Calculated properties

In + Bi system (two neutral atoms in free space), state: lowest found, energy reference: free atoms | scalar-relativistic r2SCAN (remark: not checked against measurements; lacks spin-orbit coupling, which matters here) | interatomic potential at 2 Å 3.900 eV | interatomic potential at 2.2 Å 0.902 eV | interatomic potential at 2.4 Å -0.687 eV | interatomic potential at 2.6 Å -1.289 eV
P + Ag system (two neutral atoms in free space), state: lowest found, energy reference: free atoms | scalar-relativistic LDA (remark: not checked against measurements) | interatomic potential at 0.25 Å 7600.9 eV | interatomic potential at 0.3 Å 5038.0 eV | interatomic potential at 0.35 Å 3503.0 eV | interatomic potential at 0.4 Å 2457.5 eV | interatomic potential at 0.45 Å 1758.5 eV | interatomic potential at 0.5 Å 1290.9 eV
Mo + Cs system (two neutral atoms in free space), state: lowest found, energy reference: free atoms | scalar-relativistic Hartree-Fock (remark: not checked against measurements) | interatomic potential at 2.4 Å 2.986 eV | interatomic potential at 2.6 Å 1.887 eV | interatomic potential at 2.8 Å 1.210 eV | interatomic potential at 3 Å 0.766 eV
O + Rb system (two neutral atoms in free space), state: lowest found, energy reference: free atoms | scalar-relativistic CCSD(T) (remark: not checked against measurements) | interatomic potential at 0.45 Å 848.9 eV | interatomic potential at 0.5 Å 631.3 eV | interatomic potential at 0.6 Å 369.0 eV | interatomic potential at 0.7 Å 219.6 eV | interatomic potential at 0.8 Å 128.9 eV | interatomic potential at 0.9 Å 75.26 eV
an isolated pair of neutral Ga and Xe atoms, lowest electronic state found, relative to the separate atoms | scalar-relativistic r2SCAN (remark: not checked against measurements) | interatomic potential at 0.3 Å 9959.9 eV | interatomic potential at 0.35 Å 6728.2 eV | interatomic potential at 0.4 Å 4733.2 eV | interatomic potential at 0.45 Å 3330.7 eV | interatomic potential at 0.5 Å 2396.9 eV | interatomic potential at 0.6 Å 1342.6 eV
an isolated pair of neutral Li and Mo atoms, lowest electronic state found, relative to the separate atoms | scalar-relativistic LDA (remark: not checked against measurements) | interatomic potential at 0.35 Å 787.4 eV | interatomic potential at 0.4 Å 560.8 eV | interatomic potential at 0.45 Å 405.8 eV | interatomic potential at 0.5 Å 299.0 eV | interatomic potential at 0.6 Å 170.9 eV | interatomic potential at 0.7 Å 103.4 eV
Cu + La system (two neutral atoms in free space), state: lowest found, energy reference: free atoms | scalar-relativistic MP2 (remark: not checked against measurements) | interatomic potential at 0.45 Å 3200.5 eV | interatomic potential at 0.5 Å 2289.8 eV | interatomic potential at 0.6 Å 1264.4 eV | interatomic potential at 0.7 Å 737.2 eV | interatomic potential at 0.8 Å 435.0 eV | interatomic potential at 0.9 Å 256.4 eV
H + O system (two neutral atoms in free space), state: lowest found, energy reference: free atoms | scalar-relativistic r2SCAN (remark: not checked against measurements) | interatomic potential at 0.05 Å 1738.0 eV | interatomic potential at 0.07 Å 1125.7 eV | interatomic potential at 0.1 Å 690.5 eV | interatomic potential at 0.125 Å 498.7 eV | interatomic potential at 0.15 Å 375.9 eV | interatomic potential at 0.2 Å 229.4 eV
Na + Cs system (two neutral atoms in free space), state: lowest found, energy reference: free atoms | scalar-relativistic PBE0 (remark: not checked against measurements) | interatomic potential at 3.25 Å -0.380 eV
Mg + Al system (two neutral atoms in free space), state: lowest found, energy reference: free atoms | scalar-relativistic Hartree-Fock (remark: not checked against measurements) | interatomic potential at 2.4 Å 0.556 eV | interatomic potential at 2.6 Å 0.207 eV
Cl + Zr system (two neutral atoms in free space), state: lowest found, energy reference: free atoms | scalar-relativistic LDA (remark: not checked against measurements) | interatomic potential at 0.6 Å 721.8 eV | interatomic potential at 0.7 Å 448.8 eV | interatomic potential at 0.8 Å 288.4 eV | interatomic potential at 0.9 Å 185.3 eV | interatomic potential at 1 Å 118.6 eV | interatomic potential at 1.1 Å 76.24 eV
Cl + Tc system (two neutral atoms in free space), state: lowest found, energy reference: free atoms | scalar-relativistic Hartree-Fock (remark: not checked against measurements) | interatomic potential at 0.25 Å 7912.2 eV | interatomic potential at 0.3 Å 5224.6 eV | interatomic potential at 0.35 Å 3646.4 eV | interatomic potential at 0.4 Å 2553.2 eV | interatomic potential at 0.45 Å 1820.4 eV | interatomic potential at 0.5 Å 1337.9 eV